(111) surface of germanium with one F atop every top-layer Ge atom, etch step (*Ge)3GeF + MeOH(g) → (*Ge)3Ge(OCH3) + HF(g) (MeOH replacing F), 1.25 nm² cell by r²SCAN+rVV10 => equilibrium length of the newly formed Ge-O bond in the optimized product structure 1.76 Å
the second intermediate in the aqueous cleavage of the Ge-Ge bond of Ge(GeH3)(OH)F-GeH3 (a cluster model of germanium) by water, 3 further explicit waters, in pure water, associative path; at this point: with the bond broken and a new group on the center by ωB97M-V/SMD//B3LYP-D4 => intrinsic atomic orbital partial charge on the central germanium atom 1.38 e, net atomic charge of the leaving Ge from IAO population analysis -0.32 e
protolytic elimination of CH4 from BI2CH3 + HI to form BI3 in the gas phase by transition-state theory with Eckart tunneling on CCSD(T)//ωB97X-D3(BJ) (remark: the same calculation in ωB97M-V missed its lab check on rates; its basis overbinds saddles with such heavy atoms, so the barrier is probably too low) => log10 k at 100 °C (high-pressure limit, k in cm³ molecule⁻¹ s⁻¹) -30.0, log10 k at 200 °C (high-pressure limit, k in cm³ molecule⁻¹ s⁻¹) -26.7, log10 k at 300 °C (high-pressure limit, k in cm³ molecule⁻¹ s⁻¹) -24.5, log10 k at 400 °C (high-pressure limit, k in cm³ molecule⁻¹ s⁻¹) -22.9
rhodium silicide (space group Pnma), vacancy-mediated gallium diffusion, on Si's site, paired with a vacancy of Si, axes b < a < c, rich limits set by the pure elements or spontaneous vacancies, ignoring other compounds by PBEsol on r²SCAN geometries (remark: the same calculation in r2SCAN missed its lab check; diffusion in real samples may be far faster) => activation energy of diffusion with equilibrium vacancies, Rh-rich 2.36 eV, activation energy of diffusion with equilibrium vacancies, Si-rich 4.13 eV
dissociative electron ionisation of an isolated AsCl2(NiPr2) molecule into AsCl(NiPr2)⁺, atomic chlorine and 2 outgoing electrons by r²SCAN-D4//ωB97X-D3(BJ) (remark: not checked against measurements) => thermochemical threshold at 0 K 9.84 eV
clean Co(0001), Hf atom (bonded to 4 F, and to 2 Co of the surface) of intact adsorbed HfF4, coverage 1.19 per nm² by r²SCAN+rVV10 => minimum Hf–F bond length 1.88 Å, max. Hf-F bond distance 2.01 Å, min. Hf-Co bond length (to surface) 2.93 Å, length of the longest bond from hafnium to surface cobalt 2.95 Å, height relative to the topmost heavy atom of the surface before adsorption 2.6 Å
amorphous In-Ga-Zn oxide (In:Ga:Zn = 3:2:1), O vacancy holding one H (charge -1; with two electrons trapped on metals) by DFT (r2SCAN) (remark: not checked against measurements; a learned potential made the glass; with the core hole its sign may differ; most sites may ionize in a larger cell; some sites include a lasting rearrangement of the glass; most sites are probably less stable than at charge +1) => 1σ spread of the initial-state O 1s core-level shift over 32 defect sites, each averaged over all O within 4 Å of the defect, referenced to the same atoms without the defect 0.11 eV
3C-SiC (space group F-43m), Y on Si's site, charge +1, 2 unpaired electrons by PBEsol (partly with r²SCAN force constants) + T-matrix (remark: not checked against measurements; the defect's scattering is probably a little low; a charged defect's resonance can depend on the cell's size; leaves out scattering by the defect's spin or reorientation; from a small supercell, whose images affect the defect strongly) => lowest phonon scattering resonance frequency (sharp or broad) from phase-shift analysis 2.6 THz
α-quartz SiO2 (space group P3221), B on Si's site next to N on O's site, in its lowest form at each charge by hybrid DFT (HSE06) (remark: the supercell may bias an open shell's anisotropy; not checked against measurements) => strain derivative of the defect formation energy, dE_f/dε, for biaxial tension in the (001) plane, q = +1, EF at the VBM 208 meV/%, strain derivative of the defect formation energy for uniaxial stress along [100] (tensile strain positive), charge state +1, EF at the VBM, minimum over defect orientations 43 meV/%, maximum strain derivative of the defect formation energy over orientations, uniaxial tension along [100], charge state +1, Fermi level at the VBM 211 meV/%
heavily tin-doped AlN (P63mc, 2.78% of the aluminum replaced, 1.3×10²¹ dopant atoms/cm³), periodic array of neutral dopants, at the undoped r2SCAN lattice, no spin-orbit coupling by TASK on r²SCAN geometries (remark: not checked against measurements) => mean energy of the majority-spin Sn p level in the conduction band (above the valence band edge) 6.08 eV, bottom of the majority-spin Sn p level in the conduction band (above the valence band edge) 5.89 eV, top of the majority-spin Sn p level in the conduction band (above the valence band edge) 6.24 eV, filling of the majority-spin Sn p level in the conduction band 0.0 %, share on Sn of the majority-spin Sn p level in the conduction band 38 %
CH2CN* → CHCN* + H* step on a η2-CuAl(001) slab with Al/Cu termination, Miller indices referred to axes b < c < a by harmonic transition-state theory on r²SCAN+rVV10//rev-vdW-DF2 (remark: the same calculation in rev-vdW-DF2 missed its lab check on barriers) => decadic logarithm of the forward rate coefficient in s⁻¹ at 200 °C 0.0, decadic logarithm of the forward rate coefficient in s⁻¹ at 300 °C 2.3, decadic logarithm of the forward rate coefficient in s⁻¹ at 400 °C 3.9, log10 of the reverse rate coefficient in s⁻¹ per surface site at 300 °C, for unit coverages of the reacting species 5.6
InP (space group F-43m), Mg on In's site at the P core of the 90° Shockley partial, Burgers vector 1/6⟨112⟩, line along ⟨110⟩, glide plane (111), core structure: glide set, with the double-period reconstruction, one defect per 16.7 Å of line by HSE06 on r²SCAN geometries (remark: not checked against measurements) => thermodynamically stable defect charge state at the core, midgap Fermi level -1 e, equilibrium charge state q in the bulk for EF = E_VBM + Eg/2 -1 e